Computed values

- cesium rubidium bromide CsRb<sub>2</sub>Br<sub>3</sub> (P-3m1): DFT (LDA) average volume per atom 39 A^3/atom
- AuIn intermetallic (Pnma): DFT-HSE06 minimum optical phonon frequency ω<sub>min</sub> at the Γ point (imaginary modes negative) 37.02 cm⁻¹
- Mg3HfTi2N6 (C2/m): DFT-r2SCAN lattice parameter a 5.317 Å, cell parameter along the b axis 9.214 Å, c lattice constant 5.332 Å, crystallographic density D<sub>x</sub> 5.811 g/cm³, nearest-neighbor distance averaged over all atoms 2.125 Å, conventional unit cell angle β 109.4 °
- ordered Fe<sub>3</sub>Sn<sub>0.5</sub>Ge<sub>0.5</sub> (P4/mmm), with the lattice vectors of Fe<sub>6</sub>AlGe: BEEF-vdW DOS within ~0.2 eV of E<sub>F</sub> 0.785 states/eV per atom, electron spin polarization in an energy window around E<sub>F</sub> -54.80 %, largest on-site spin moment 2.205 μ_B